DFT results

## Cu3SnO4 (space group I-42m)
r²SCAN results
Curie temp.: 101 K
mean-field transition temperature T<sub>MF</sub>: 117 K
Weiss temperature: 117 K
magnon bandwidth: 76 meV

## Ra2AgF6 (space group Cmce)
r²SCAN results
Curie temp.: 18 K
mean-field transition temperature T<sub>MF</sub>: 57 K
Weiss temperature: 57 K
magnon bandwidth: 65 meV